Calculated properties

crystal  system  theory  remark  result
an O vacancy with added NH near the interface of amorphous La2O3 on amorphous SiO2  0.5 Å into the amorphous La2O3 from interface 1  HSE06 hybrid DFT  one site in one model; a metastable level; the passivant doesn't stay bonded at the defect; includes a wider rearrangement of the stack; an unsure charge correction; its depth differs with its charge; this method missed its lab check  (+4/+3) charge transition level above the a-La₂O₃ VBM 1.22 eV
H interstitial near the amorphous La₂O₃/amorphous HfO₂ interface  host a-La₂O₃, depth from interface 2: 6.3 Å, bonded neighbors: 1 O at q = +1, 4 La at q = -1  HSE06 hybrid DFT  one site in one model; its depth differs with its charge; this method missed its lab check  (+1/-1) charge transition level above the a-La₂O₃ VBM 3.14 eV; trap depth below the conduction band of amorphous La₂O₃, +1/-1 transition 1.58 eV; (+1/-1) charge transition level above the a-HfO₂ VBM 3.85 eV; trap depth below the conduction band of amorphous HfO₂, +1/-1 transition 1.71 eV